DFT results

formula, symmetry, theory, remark, result, experimental value
GeBi2S2Te2, R3m, rVV10, -, C13 21.15 GPa; C33 39.44 GPa; C44 22.71 GPa; Poisson's ratio from the Hill-averaged bulk and shear moduli 0.275, -
LiAg2, P-3m1, PBEsol, -, C13 37.59 GPa; C33 125.3 GPa; C44 21.17 GPa, -
TaNbN2, P-6m2, PBEsol, -, C13 185.2 GPa; C33 673.4 GPa; C44 220.4 GPa; Poisson's ratio from the Hill-averaged bulk and shear moduli 0.238; polycrystalline longitudinal elastic wave velocity vl 7.361 km s⁻¹; shear sound speed (polycrystalline) 4.313 km s⁻¹, -
Ti3Pt2NiGe3, I-4m2, PBE, -, C13 121.0 GPa; C33 215.3 GPa; C44 83.79 GPa; Poisson's ratio from the Hill-averaged bulk and shear moduli 0.310; polycrystalline longitudinal elastic wave velocity vl 5.165 km s⁻¹; shear sound speed (polycrystalline) 2.712 km s⁻¹, -
Li3Cl2Br, P3m1, PBE, -, C13 16.91 GPa; C33 34.72 GPa; C44 7.73 GPa, -
ordered Mg0.5Zn0.5Se, P63mc, AM05, -, C13 33.63 GPa; C33 88.02 GPa; C44 16.36 GPa; Poisson's ratio from the Hill-averaged bulk and shear moduli 0.332; polycrystalline longitudinal elastic wave velocity vl 4.311 km s⁻¹; shear sound speed (polycrystalline) 2.160 km s⁻¹, -
FeCo4, I4/mmm, PBEsol, -, C13 183.0 GPa; C33 318.5 GPa; C44 135.8 GPa; highest spin magnetic moment among all atomic sites 2.431 μ_B; Poisson's ratio from the Hill-averaged bulk and shear moduli 0.305; polycrystalline longitudinal elastic wave velocity vl 6.239 km s⁻¹, -
ordered AlP0.6As0.4, R3m, PBEsol, -, C13 43.07 GPa; C33 156.0 GPa; C44 37.82 GPa, -
NbWC, P3m1, PBEsol, -, C13 181.1 GPa; C33 511.7 GPa; C44 140.7 GPa; Poisson's ratio from the Hill-averaged bulk and shear moduli 0.262; polycrystalline longitudinal elastic wave velocity vl 6.352 km s⁻¹; shear sound speed (polycrystalline) 3.605 km s⁻¹, -
ZrPI, P3m1, PBE+D3(BJ), -, C13 8.39 GPa; C33 50.66 GPa; C44 14.91 GPa; Poisson's ratio from the Hill-averaged bulk and shear moduli 0.205, -
CrMoCN, P3m1, PBE, doubtful, C13 185.5 GPa; C33 810.0 GPa; C44 261.1 GPa; Poisson's ratio from the Hill-averaged bulk and shear moduli 0.225; polycrystalline longitudinal elastic wave velocity vl 9.106 km s⁻¹; shear sound speed (polycrystalline) 5.426 km s⁻¹, -
scandium aluminate (ScAlO3), R3c, PBEsol, -, C13 99.54 GPa; C33 251.1 GPa; C44 104.1 GPa; Poisson's ratio from the Hill-averaged bulk and shear moduli 0.269; polycrystalline longitudinal elastic wave velocity vl 8.951 km s⁻¹; shear sound speed (polycrystalline) 5.029 km s⁻¹, "ScAlO3 (Pnma): transverse speed of sound 4.86 km/s (polycrystal, bulk density 4.15 g/cm3); ScAlO3 (perovskite, Pnma): longitudinal speed of sound 10.08 km/s (isotropic aggregate value)"